Formula; Symmetry; System; Theory; Remark; Result; expt.
Mn3Fe2Pd intermetallic; P3m1; with the lattice vectors of Mn3Fe2Ni; DFT (r2SCAN); doubtful: a control may not isolate what it is meant to, or may not be quite as described; "D(E) averaged from about 0.2 eV below to about 0.2 eV above EF 0.797 states/eV per atom; spin polarization near the Fermi level -57.85 %; Hill-averaged shear modulus GH 64.68 GPa; Young's modulus E in the Hill approximation 172.5 GPa; C11 290.2 GPa; C12 112.6 GPa"; -
D03 trimanganese silicide; -; +1% biaxial strain parallel to (001), zero out-of-plane strain; MS-PBEl; -; "D(E) averaged from about 0.2 eV below to about 0.2 eV above EF 0.461 states/eV per atom; mean carrier speed at the Fermi energy 2.777 10⁵ m/s; spin polarization near the Fermi level -92.58 %; largest on-site spin moment 1.386 Bohr magnetons"; unstrained Mn3Si (DO3, Fm-3m): ordered moment 1.72 μB (for Mn, B site)
Ta2FeCu intermetallic; P4/mmm; -; DFT (r2SCAN); -; "D(E) averaged from about 0.2 eV below to about 0.2 eV above EF 0.702 states/eV per atom; mean carrier speed at the Fermi energy 2.877 10⁵ m/s; spin polarization near the Fermi level 36.85 %; Hill-averaged shear modulus GH 51.70 GPa; Young's modulus E in the Hill approximation 143.3 GPa; C11 261.5 GPa"; -
BaPdS2O; Cmcm; -; DFT (r2SCAN); -; D(E) averaged from about 0.2 eV below to about 0.2 eV above EF 0.443 states/eV per atom; -